DFT results

* aqueous conversion of [WO(O2)3]²⁻ (roughly pentagonal bipyramidal, singlet, ligand bound by 6 O) to [WO(HO2)(O2)2(OH)]²⁻ (pentagonal bipyramidal, singlet, ligand bound by 5 O, protonated at O), balanced by liquid water; ligand, in any protonation state: peroxide: PBE0-D3(BJ)/SMD//B3LYP-D4 with no outer waters (remark: not checked against measurements) standard Gibbs energy change at 25 °C 17.8 kJ/mol
* reaction Ru(C2H5)Cp(CO)2* → Ru(C2H5)(CO)2* + (Cp)* on Ru(10-15): harmonic transition-state theory on rev-vdW-DF2 (remark: this method missed its lab check on barriers; an earlier saddle may be higher; only an estimate, as no saddle converged) log10 of the forward rate constant in s⁻¹ (200 °C) 6.4, log10 of the forward rate constant in s⁻¹ (300 °C) 7.7, log10 of the forward rate constant in s⁻¹ (400 °C) 8.6, log10 of the backward rate constant in s⁻¹ (300 °C, per site at unit coverages) -11.0, log10 of the reaction probability per collision from the gas (300 °C) 0.0
* slab of Si(110) whose top-layer atoms are each capped with one F, etch step (*Si)SiF3 → *SiF + SiF2(g) (SiF2 leaving; once the site has reacted with 2 F2), 1.25 nm² surface cell: transition-state theory on rev-vdW-DF2//r2SCAN+rVV10 (remark: r2SCAN+rVV10 missed its lab check on barriers) log10 of the rate constant of crossing the barrier in s⁻¹ (25 °C) -9.0, log10 of the rate constant of crossing the barrier in s⁻¹ (250 °C) 0.4, log10 of the rate constant of crossing the barrier in s⁻¹ (600 °C) 5.5
* oxidation by aqueous H2SO5 of the Si–Si bond in silicon modeled as a SiH2(SiH3)–SiH3 cluster, 3 extra explicit H2O, preassociated etchant at 1 mol/L, concerted oxidation: r2SCAN-D4/SMD//B3LYP-D4 (remark: this method missed its lab check; the change with temperature is unreliable) log10 of the Eyring rate per bond in s⁻¹ (80 °C, 1 mol/L of preassociated etchant) -0.7, log10 of the Eyring rate per bond in s⁻¹ (130 °C, 1 mol/L of preassociated etchant) 0.0
* the gas-phase reaction CH3NHCN → CH3NCN + H: r2SCAN+rVV10//PBE0-D3(BJ) (remark: not checked against measurements) reaction enthalpy at 298 K 348.9 kJ/mol
* boron-doped ZrO2 in the polar Pca2_1 phase, B on 12.5% of cation sites with compensating V_O on 3.12% of O sites, stress-free, Zr28B4O62 SQS supercell, one configuration: r2SCAN+rVV10 (remark: the polar phase is strongly distorted) density 5.518 g/cm³, effective polar phonon frequency 306 cm-1
* bare monoclinic-phase HfO2 (001) substrate, C atom (bonded to 3 H and C) of intact adsorbed acetic acid, surface coverage 0.95 nm⁻²: r2SCAN+rVV10 (remark: the surface is metastable, as it has a lower form; at best metastable, as a reacted form is lower; a bond of the surface opens) bond length C-H 1.09 Å, bond length C-C 1.50 Å, height above the adsorbate-free surface's top heavy atom 2.3 Å
* the gas-phase dissociative electron attachment e⁻ + FeCpH(CO)2 → FeH(CO)2⁻ + Cp: B2GP-PLYP-D3(BJ)//ωB97X-D3(BJ) (remark: not checked against measurements; the double hybrid and the other functionals disagree) thermochemical threshold energy at 0 K 3.84 eV
* In3Zr (I4/mmm), DFT-r2SCAN optimised crystal structure: HSE06 + Boltzmann transport with a constant mean free path (remark: the same calculation in r2SCAN missed its lab check; so anisotropic that a polycrystal's value can lie far from the mean) ordinary weak-field Hall coefficient at 295 K (negative if electron-like) (field along a) -1.36 ×10⁻¹⁰ m³/C, ordinary weak-field Hall coefficient at 295 K (negative if electron-like) (field along c) -1.17 ×10⁻¹⁰ m³/C, ordinary weak-field Hall coefficient at 295 K (negative if electron-like) (averaged over directions) -1.30 ×10⁻¹⁰ m³/C
* gas-phase dissociative electron attachment e⁻ + SiH(OMe) → SiH + OCH3⁻: ωB97M-V//ωB97X-D3(BJ) (remark: not checked against measurements) thermochemical threshold energy at 0 K 3.20 eV
* Au2Ca5 (C2/c), r2SCAN-relaxed structure, b < c < a: HSE06 hybrid DFT product ρλ of resistivity and mean free path (constant mean free path, from the conductivity's mean over directions) 20.7 ×10⁻¹⁶ Ω m²
* added Al atom in a-Al3O3N, ground-state site in each structural model, averaged over models: r2SCAN meta-GGA (remark: not checked against measurements; a learned potential made the glass; a charge between them is left out, as it didn't stay on the guest) transition level above valence band (+3/+1) 2.37 eV